{"formula": "amorphous InGaZnO₄ generated with a cooling rate of 270 K/ps", "case": "O atom (bonded to 1 In, 1 Ga and 2 Zn; 3.47 Å from the defect) at an O vacancy (charge 0; the missing O was bonded to 1 In, 1 Ga and 2 Zn; nearest metals Zn at 1.7 Å, Zn at 1.7 Å, Ga at 1.7 Å, In at 2.4 Å and In at 3.4 Å)", "xc": "DFT-r2SCAN", "remark": "such values missed their lab check; a learned potential made the glass; includes a lasting rearrangement of the glass", "NQCC C_Q for ¹⁷O [MHz]": -3.50, "quadrupolar asymmetry": 0.45}
{"formula": "amorphous 4:2:3 indium-gallium-zinc oxide", "case": "O atom (bonded to 3 In and 1 Zn; 3.04 Å from the defect) at interstitial H (charge +1; as a hydroxyl; nearest metals Zn at 2.5 Å, In at 2.6 Å, In at 2.9 Å, In at 3.1 Å and Ga at 3.2 Å)", "xc": "DFT-r2SCAN", "remark": "such values missed their lab check; a learned potential made the glass", "NQCC C_Q for ¹⁷O [MHz]": 2.03, "quadrupolar asymmetry": 0.62}
{"formula": "amorphous form of In₂O₃", "case": "O atom (bonded to 3 In; 3.50 Å from the defect) at interstitial H (charge +1; as a hydroxyl; nearest metals In at 2.7 Å, In at 2.7 Å, In at 2.7 Å, In at 2.8 Å and In at 2.9 Å)", "xc": "LAK on r²SCAN geometries", "remark": "such values missed their lab check; a learned potential made the glass", "NQCC C_Q for ¹⁷O [MHz]": 3.08}
{"formula": "amorphous 2:1:1 indium-gallium-zinc oxide", "case": "O atom (bonded to 3 In; 3.49 Å from the defect) at an O vacancy (charge 0; the missing O was bonded to 2 In and 1 Ga; nearest metals In at 1.6 Å, In at 1.8 Å, In at 2.7 Å, Ga at 2.8 Å and Ga at 3.4 Å)", "xc": "LAK on r²SCAN geometries", "remark": "such values missed their lab check; a learned potential made the glass", "NQCC C_Q for ¹⁷O [MHz]": 3.91}